DFT results

Formula; Symmetry; System; Theory; Remark; Result; measured
Cs2HF; R-3m; (11-20) surface, d_slab = 4.4 Å; PBE; -; "distance between the film's outermost nuclei 2.123 Å; shortest distance between two atoms 2.752 Å"; -
Hf3Zr2N5; C2/m; -; r2SCAN; -; "lattice constant a 5.565 Å; lattice constant b 3.213 Å; lattice constant c 13.30 Å"; -
Cd3Mg3S4Se2; P3m1; -; LDA; -; hole mass (harmonic mean over directions) 0.475 m_e; -
Al4SiO8; C2/m; neutral interstitial O, supercell of 26 atoms; HSE06@PBE; -; "theoretical widest gap near the Fermi level 6.404 eV; theoretical gap between filled and empty levels 6.404 eV"; undoped Al4SiO8 (mullite, Pbam): band gap = 7.7 eV (single crystal, electron energy loss)
Zn5S3SeTe; Cm; neutral Se-on-S antisite (site 3 of 3), supercell of 30 atoms; PBE; -; "mean outward shift of the defect site's first shell of neighbours 0.089 Å; largest shift of a host atom 0.112 Å"; -
SiGe; Pm; neutral Ge vacancy (site 3 of 4), 32-atom cell; optB88-vdW; -; theoretical gap between filled and empty levels 0.000 eV; -
IrCoNiAl3; P4mm; neutral Ir-on-Co antisite, supercell of 24 atoms; r2SCAN; -; "density of states within about 0.4 eV of the Fermi level 0.288 states/eV per atom; spin polarisation near the Fermi level 20.89 %; net spin moment of the cell 2.269 μB; largest spin moment on one atom 0.855 μB"; -
rutile VO2; P4_2/mnm; Ta substituting for vanadium, 1 of 8 replaced; r2SCAN; doubtful: it includes the strain energy of another functional's geometry; substitution energy -1.9 eV; -
TaWSSe3; P3m1; neutral vacant Ta site, supercell of 24 atoms; PBE+D3(BJ); -; "mean outward shift of the defect site's first shell of neighbours 0.033 Å; largest shift of a host atom 0.144 Å"; -
Sn3GeO8; C2/m; -; PBEsol; -; "theoretical widest gap near the Fermi level 0.913 eV; theoretical gap between filled and empty levels 0.913 eV"; -
sinoite (Si2N2O); -; -; HSE06@PBE; -; "theoretical widest gap near the Fermi level 6.605 eV; theoretical gap between filled and empty levels 6.605 eV"; -
MoSiC2; R3m; neutral interstitial Mo, supercell of 28 atoms; LDA; -; density of states within about 0.4 eV of the Fermi level 0.406 states/eV per atom; -
Al4HfZrC5; R3m; neutral Hf-on-Al antisite (site 2 of 4), supercell of 33 atoms; PBEsol; -; density of states within about 0.4 eV of the Fermi level 0.131 states/eV per atom; -
CaHF; F-43m; (110) surface, 9.7 Å film; PBEsol; doubtful: it includes the strain energy of another functional's geometry; surface energy 0.6 J/m²; -
HfTiSi2; P2_1/m; (110) surface, d_slab = 9.0 Å; PBE; -; work function 3.4 eV; -
ZnSiN2; R3m; (11-20) surface, d_slab = 4.6 Å; PBE; -; ionization potential 5.5 eV; -